Computed values

formula  space group  system  theory  strain energy per atom [meV/atom]  tension-positive uniaxial stress [GPa]
ordered SnS0.25Se0.75  #12  -0.8% [001] uniaxial strain  MS0  0.367  -0.540